DFT (PBEsol) gives MnAu8Cu2 in C2/m a shortest center-to-vertex distance in the Au coordination polyhedron of 2.674 angstrom and a longest Au bond length in the first coordination shell of 3.044 angstrom.

DFT (PBEsol) predicts that AuAg2Te2 in C2/m has a shortest center-to-vertex distance in the Au coordination polyhedron of 2.705 angstrom and a longest Au bond length in the first coordination shell of 3.006 angstrom.

DFT (r2SCAN) predicts that Y4AuAsSe2 in P2/m has a shortest center-to-vertex distance in the Au coordination polyhedron of 2.896 angstrom and a longest Au bond length in the first coordination shell of 2.896 angstrom.

DFT (PBEsol) gives CrAu5 in C2/m a shortest center-to-vertex distance in the Au coordination polyhedron of 2.784 angstrom and a longest Au bond length in the first coordination shell of 2.900 angstrom.